DFT results

formula, symmetry, case, method, remark, result
tetragonal SrTiO3, I4/mcm, "Pd on Ti's site, charge -2, spin 1, about Ci symmetry", HSE06 hybrid DFT, some of the distortion may be the host's own, integrated spin density summed over all O sites 0.47 electrons; integrated spin density summed over all Pd sites 1.39 electrons; integrated spin density summed over all Sr sites -0.01 electrons; integrated spin density summed over all Ti sites 0.16 electrons
rutile TiO2, P42/mnm, "Os on Ti's site, charge +2, spin 1, about C2h symmetry", DD-PBE0 on HSE06 geometries, -, integrated spin density summed over all O sites 0.63 electrons; integrated spin density summed over all Os sites 1.26 electrons; integrated spin density summed over all Ti sites 0.11 electrons
m-zirconium dioxide, -, "vanadium-for-Zr substitution, charge 0, spin 1/2, about C1 symmetry", r2SCAN on HSE06 geometries, -, integrated spin density summed over all O sites -0.02 electrons; integrated spin density summed over all V sites 1.00 electrons; integrated spin density summed over all Zr sites 0.02 electrons
C-type yttria, -, "Zr-for-Y substitution, charge 0, spin 1/2, on the Y site with 6 O at a mean 2.28 Å, about C3 symmetry", HSE06 hybrid DFT, -, integrated spin density summed over all O sites 0.35 electrons; integrated spin density summed over all Y sites 0.18 electrons; integrated spin density summed over all Zr sites 0.47 electrons
rutile tin dioxide, -, "Os-for-Sn substitution, charge +3, spin 1/2, about D2h symmetry", DD-PBE0 on HSE06 geometries, -, integrated spin density summed over all O sites 0.28 electrons; integrated spin density summed over all Os sites 0.67 electrons; integrated spin density summed over all Sn sites 0.05 electrons
quartz (silica), P3₂21, "complex formed by a Zr-for-Si substitution and a Zr-for-Si substitution, charge +1, spin 1/2, about C1 symmetry", HSE06 hybrid DFT, -, integrated spin density summed over all O sites 1.02 electrons; integrated spin density summed over all Si sites 0.00 electrons; integrated spin density summed over all Zr sites -0.03 electrons